iridium (Ir) (Fm-3m, #225), freestanding (100) thin film (t = 0.77 nm), 4-monolayer film, J ∥ [011], 300 K by RPBE on rescaled r2SCAN geometries (remark: not checked against measurements) -> ballistic conductance per width 21.9 G₀/nm, ballistic conductance per cross-sectional area 2.19 ×10¹⁵ S/m², ratio to the bulk's ballistic conductance per area 1.10, ratio to the bulk's conductivity (at the same constant relaxation time) 0.761
PtSi (Pnma), free-standing 0.72 nm thick (010) film, 4 atomic layers, 300 K, current along [001] by DFT-r2SCAN (remark: not checked against measurements) -> ballistic conductance per width (Fermi level shifted by -0.2 eV) 3.31 G₀/nm, ballistic conductance per width (Fermi level shifted by -0.1 eV) 3.51 G₀/nm, ballistic conductance per width (Fermi level shifted by +0.1 eV) 3.43 G₀/nm, ballistic conductance per width (Fermi level shifted by +0.2 eV) 3.18 G₀/nm
rhodium aluminide (RhAl) (Pm-3m, #221), freestanding (110) thin film (t = 0.42 nm), 2-monolayer film, J ∥ [001], 300 K by RPBE on rescaled r2SCAN geometries (remark: not checked against measurements) -> ballistic conductance per width 4.56 G₀/nm, ballistic conductance per cross-sectional area 0.827 ×10¹⁵ S/m², ratio to the bulk's ballistic conductance per area 1.73, ratio to the bulk's conductivity (at the same constant relaxation time) 1.13
ruthenium aluminide (RuAl) (Pm-3m, #221), freestanding (110) thin film (t = 0.84 nm), 4-monolayer film, J ∥ [001], 300 K by RPBE on rescaled r2SCAN geometries (remark: not checked against measurements; functionals differ widely on its moments) -> ballistic conductance per width (Fermi level shifted by -0.2 eV) 11.8 G₀/nm, ballistic conductance per width (Fermi level shifted by -0.1 eV) 11.4 G₀/nm, ballistic conductance per width (Fermi level shifted by +0.1 eV) 12.8 G₀/nm, ballistic conductance per width (Fermi level shifted by +0.2 eV) 11.2 G₀/nm